Computed values

Li<sub>5</sub>Lu<sub>5</sub>Mg<sub>2</sub>O<sub>12</sub> (Pmma, No. 51) by r²SCANh -> volume per atom 11 A^3/atom
D019 MoCo3 (P63/mmc) by DFT (PBE) -> crystal density 9.83 g cm⁻³, energy above the lowest-energy combination of other phases -43 meV atom⁻¹, atomization energy per atom 5.40 eV/atom, DOS at the Fermi level 0.60 per eV per atom
Sr2HoNbO6 (I4/m) by hybrid DFT (HSE06) (remark: 4f levels left out) -> calculated bandgap 5.0 eV
Ba₂Cu₂US₅ (C2/m, no. 12) by DFT (r2SCAN) -> net spin moment 0.2 μB per atom
Zr<sub>3</sub>Pt<sub>3</sub>Sb<sub>4</sub> (I-43d, No. 220) by hybrid DFT (HSE06) -> calculated minimum direct energy gap 1.39 eV
In<sub>4</sub>SbAs<sub>3</sub> (Pmn2<sub>1</sub>, No. 31) by r²SCAN+rVV10 -> enthalpy of formation -0.3 eV/atom
wurtzite MnO by PBE0 -> calculated minimum direct energy gap 2.72 eV, crystal density 4.47 g cm⁻³; vs experimental value: MnO (Fm-3m): density = 5.37 g/cm³ (296 K)
CaNiC<sub>2</sub> (Amm2, No. 38) by DFT (r2SCAN) -> net spin moment 0.0 μB per atom
CsAuO<sub>2</sub> (I4<sub>1</sub>/amd, No. 141) by a learned potential, harmonic, on a structure that the potential relaxed and DFT didn't -> MLIP-predicted lowest ω<sub>opt</sub>(Γ) (< 0 if imaginary) -61 1/cm, ω<sub>max</sub>(Γ) (MLIP, no LO-TO splitting) 654 1/cm, lowest cell-doubling zone-boundary phonon frequency (MLIP, imaginary modes shown as negative) -59 1/cm, wavenumber of the largest imaginary mode from a machine-learned force field (written as negative, 0 if absent) -61 1/cm, maximum phonon frequency (machine-learning potential) 670 1/cm
Eu<sub>2</sub>SBr<sub>2</sub> (P-3m1, No. 164) by r²SCAN+rVV10 -> volume per atom 31 A^3/atom
InSiI5 (P-1) by r²SCAN+rVV10 -> calculated minimum direct energy gap 2.45 eV
YCrO4 (I41/a), element: Li by r²SCAN+U -> mean binding energy of lithium in the interstices 2.59 eV/atom, V<sub>avg</sub> for Li intercalation 2.59 V, volume increase of the Li-filled structure relative to the unfilled host 20.3 %, inserted Li per f.u. 2, energy of the Li-filled structure relative to competing phases 95 meV atom⁻¹
BaMgCl<sub>4</sub> (I4<sub>1</sub>/a, No. 88) by r²SCAN+rVV10 -> crystal density 2.97 g cm⁻³, energy above the lowest-energy combination of other phases 41 meV atom⁻¹, atomization energy per atom 4.14 eV/atom
KFe2SbO5 (P3) by r²SCAN+U -> calculated bandgap 2.3 eV
KRh<sub>6</sub>Ge<sub>4</sub> (P-6m2, No. 187) by DFT (r2SCAN) -> volume per atom 16 A^3/atom
Li<sub>2</sub>SiTeO<sub>6</sub> (C2, No. 5) by r²SCAN+rVV10 -> bulk modulus K 113 GPa
W<sub>2</sub>MoO<sub>6</sub> (P4<sub>2</sub>/mnm, No. 136) by r²SCAN+U -> enthalpy of formation -2.1 eV/atom
RuSbAs (P2<sub>1</sub>/c, No. 14) by DFT (r2SCAN) -> volume per atom 19 A^3/atom
Y<sub>3</sub>Mg<sub>2</sub>Al<sub>9</sub> (Immm, No. 71) by DFT (PBE) -> volume per atom 20 A^3/atom
Cs<sub>2</sub>TlVS<sub>4</sub> (I-42m, No. 121) by DFT (PBE) -> enthalpy of formation -1.0 eV/atom
BeV2O6 (I4/mmm) by r²SCAN+U -> net spin moment 0.0 μB per atom
LiBPO4F (Cc) by an optimally tuned hybrid -> calculated bandgap 11.0 eV
SrBeSiO<sub>4</sub> (P6<sub>3</sub>, No. 173) by DFT (PBE) -> calculated bandgap 4.4 eV
NaScTe<sub>2</sub> (R-3m, No. 166) by hybrid DFT (HSE06) -> calculated minimum direct energy gap 2.15 eV